DFT results

Crystal, Symmetry, Case, Functional, HSE06 hole effective mass along the lightest direction [m₀], m_h* in the heaviest direction (HSE06) [m₀], "Assured m*_DOS,h (HSE06) [m₀]", p-type Fermi surface complexity factor calculated with the HSE06 hybrid functional, Assured hole complexity factor calculated with the HSE06 hybrid functional, HSE06 minimum direct VB1–VB2 splitting near the VBM [eV]
Mg4As2Te, Fd-3m, carriers: holes, hybrid DFT (HSE06), 0.81, 0.81, 1.09, 1.6, 1.6, 0.00
MgBe3Te4, Pmn21, carriers: holes, hybrid DFT (HSE06), 0.34, 0.95, 0.46, 0.9, 0.9, 0.08
orthorhombic zinc germanium nitride, -, carriers: holes, hybrid DFT (HSE06), 0.75, 2.17, 1.57, 1.4, 1.4, 0.02
monoclinic Ga2S3, Cc, carriers: holes, hybrid DFT (HSE06), 0.50, 6.40, 1.84, 2.4, 2.2, 0.17